First-principles data

r2SCAN+rVV10 on r2SCAN geometries gives cleavage through a sheet of Os on Rh sites in the (111) plane of Rh in Fm-3m (4.0 Os per nm² or 1 per 4 primitive cells of the plane, neutral cell, cut between atomic planes 2.19 Å apart) (remark: the same calculation in r2SCAN missed its lab check; r2SCAN probably overstates the clean faces' magnetism) a change in the relaxed work of separation per Os atom (its segregation energy from the crystal to the new surface, negative if it embrittles) of 0.39 eV and a relative change in the relaxed work of separation (from the pure crystal's) of 4.7 %.